DFT results

- Hg<sub>3</sub>Mn<sub>3</sub>Se<sub>4</sub>Te<sub>2</sub> [P3m1]: LDA (remark: not the ground state) net moment 1.22 μB per atom
- Co<sub>4</sub>N [Pm-3m], under biaxial strain of +1.6% in the (001) plane: rVV10 net moment 1.27 μB per atom
- CrIr3 [Pm-3m]: WC net moment 0.28 μB per atom
- L12 Ni<sub>3</sub>Ga: OFR2 net moment 0.21 μB per atom [measured: Ni3Ga (Pm-3m): saturation moment per atom 0.029 μB (doped with 0.1 at.% Fe; printed per Fe atom, magnetization)]
- FeB<sub>2</sub> [P6/mmm]: GGA-PBEsol net moment 0.22 μB per atom
- Ni6Au3Zn2Cu [C2/m]: HSE06 (remark: doubtful: the cell isn't fully relaxed) net moment 0.44 μB per atom
- FePbF<sub>6</sub> [R-3]: HSE06 net moment 0.50 μB per atom
- CoNi<sub>3</sub>Mn<sub>2</sub> [P3m1]: TASK net moment 1.89 μB per atom
- NbCoPb [F-43m], constrained to the NbIrPb lattice: rSCAN net moment 0.00 μB per atom
- CdCo<sub>2</sub>O<sub>3</sub> [P3m1]: rVV10+SOC (remark: not the ground state) net moment 0.97 μB per atom
- Co2FeSn3 [Cmmm]: HSE12s (remark: not the ground state) net moment 1.16 μB per atom
- Tl2MnSnTe4 [I-42m]: GGA-PBEsol net moment 0.00 μB per atom